Computed values

Q: What does PET-OMat-S (machine-learned potential) give for the point defect Mn_{Sn} (next to 2 Ge and 2 Sn) in ordered Sn0.4Ge0.6 (C2, #5) (1 in 12)?
A: The substitutional energy is 1.46 eV.

Q: What does r²SCAN give for the point defect F_{O} (site 2 of 3) in CsO8P2Ta (C2/m, #12) (1 in 24)?
A: The substitutional energy is 0.92 eV.